Computed values

gas-phase reaction Ni(dmamp)2 + H2 → NiH(dmamp) + Hdmamp, dmamp: 1-dimethylamino-2-methyl-2-propoxo by ωB97M-V//PBE0-D3(BJ) (remark: not checked against measurements; the saddle lies below the separated products; a ground state's spin is unsure; spin-contaminated; the products need a change of spin; oxidative addition wasn't searched) -> activation enthalpy at 298 K (one step, from separated reactants) 128.9 kJ/mol, Gibbs energy of activation at 298 K and 1 bar (one step, from separated reactants) 161 kJ/mol, Gibbs energy of activation at 500 K and 1 bar (one step, from separated reactants) 184 kJ/mol, Gibbs energy of activation at 700 K and 1 bar (one step, from separated reactants) 208 kJ/mol
amorphous silicon nitride with excess silicon and 13 at.% incorporated H (SiN:H, simulated as Si52N56H16), reaction Si-H + HF → Si-F + H2 of one molecule with one Si-H bond, at one 1.47 Å bond picked for a low transition state, with the attacked Si bonded to 1 H and 3 N, and the leaving H to 1 Si, with the molecule beside it, before it reacts by r2SCAN+rVV10 (remark: the glass is a bond-switching model) -> Bader charge of the attacked Si 2.99 e, Bader charge of the leaving H -0.64 e, Bader charge of the molecule's F -0.81 e, Bader charge of the transferred H 0.67 e